Task: estimate the r²SCAN result for Ba3 Ni1 Pd5 (P3̄m1, no. 164).
Answer: theoretical density 8.87 g/cm³, ΔE vs. competing phases 57 meV atom⁻¹, cohesive energy per atom 3.97 eV/atom and total density of states (TDOS) at E_F 0.16 per eV per atom